Simulation summary

IrV₂Ti₂(101) surface in I4/mmm, #139, 11.9 Å film by GGA-PBEsol => work function 3.34 eV
AgYS₂(112̄0) surface in P3m1, #156, 8.0 Å film by HISS => theoretical E_gap 3.81 eV